Task: estimate the PBE result for PdCuAuGe (space group F-43m) (at 5 GPa).
Answer: density of states within about 0.2 eV of the Fermi energy 0.299 states/eV per atom and ⟨v<sub>F</sub>⟩ 9.202 10⁵ m/s

Task: estimate the PBE result for HfTi3 (space group P4/mmm) (+6.75% shear strain between [110] and [001]).
Answer: density of states within about 0.2 eV of the Fermi energy 1.755 states/eV per atom, E<sub>strained</sub> − E<sub>unstrained</sub> 15.32 meV/atom and shear stress τ 3.803 GPa

Task: estimate the SCAN result for InB<sub>4</sub>Sb<sub>5</sub> (space group Cm, No. 8).
Answer: density of states within about 0.2 eV of the Fermi energy 0.126 states/eV per atom

Task: estimate the PBEsol result for V2STe2 (space group P-6m2) (+5.4% shear strain between [1-100] and [11-20]) (remark: doubtful: the average over energy may be far from the value at the Fermi level itself, and can even change the other way).
Answer: density of states within about 0.2 eV of the Fermi energy 0.496 states/eV per atom

Task: estimate the PBE result for PbAl7 (space group P4/mmm) (remark: doubtful).
Answer: density of states within about 0.2 eV of the Fermi energy 0.403 states/eV per atom

Task: estimate the LDA result for K2AgCoF6 (space group Fm-3m).
Answer: density of states within about 0.2 eV of the Fermi energy 0.988 states/eV per atom, electron spin polarization in an energy window around E<sub>F</sub> -69.68 % and largest atomic spin magnetic moment 2.651 Bohr magnetons

Q: What does r2SCAN+D4 give for In<sub>2</sub>GaSb<sub>3</sub> (space group P3m1, No. 156)?
A: The density of states within about 0.2 eV of the Fermi energy is 0.022 states/eV per atom.

Q: What does PBEsol give for orthorhombic AuTe₂I (space group #51) (-2.4% equibiaxial strain in (001)) (remark: doubtful)?
A: The density of states within about 0.2 eV of the Fermi energy is 0.121 states/eV per atom.

Q: What does PBE give for PbSiCSn (space group Pmm2)?
A: The density of states within about 0.2 eV of the Fermi energy is 0.266 states/eV per atom and the ⟨v<sub>F</sub>⟩ is 8.869 10⁵ m/s.

Task: estimate the rev-vdW-DF2 result for a two-dimensional crystal of ZrSnSe<sub>4</sub> (on the lattice of VSnSe4).
Answer: density of states within about 0.2 eV of the Fermi energy 0.177 states/eV per atom

Q: What does PBE give for Ti<sub>3</sub>Co<sub>3</sub>GeSi<sub>2</sub> (space group P-6, No. 174)?
A: The density of states within about 0.2 eV of the Fermi energy is 0.737 states/eV per atom.

Q: What does PBEsol+D3(BJ) give for Ge<sub>2</sub>SiC (space group P-4m2, No. 115) (-1% biaxial strain in the (100) plane)?
A: The density of states within about 0.2 eV of the Fermi energy is 0.057 states/eV per atom.

Q: What does revTPSS give for RhCu (space group Cmmm) (at 3 GPa)?
A: The density of states within about 0.2 eV of the Fermi energy is 1.235 states/eV per atom and the ⟨v<sub>F</sub>⟩ is 3.532 10⁵ m/s.

Task: estimate the PBE result for D022 NbAl<sub>3</sub> (space group I4/mmm, No. 139) (+0.75% shear strain between [110] and [001]).
Answer: density of states within about 0.2 eV of the Fermi energy 0.135 states/eV per atom, E<sub>strained</sub> − E<sub>unstrained</sub> 0.288 meV/atom and shear stress τ 0.770 GPa

Task: estimate the PBEsol result for HfTi2Nb2N5 (space group R-3m) (+1.2% uniaxial strain along [11-20]).
Answer: density of states within about 0.2 eV of the Fermi energy 0.360 states/eV per atom, E<sub>strained</sub> − E<sub>unstrained</sub> 1.851 meV/atom and applied uniaxial stress (σ > 0 for tension) 4.723 GPa

Task: estimate the PBE+rVV10L result for Pd<sub>2</sub>GeSi (space group P2<sub>1</sub>, No. 4) (on the lattice of Ni2GeSi).
Answer: density of states within about 0.2 eV of the Fermi energy 0.258 states/eV per atom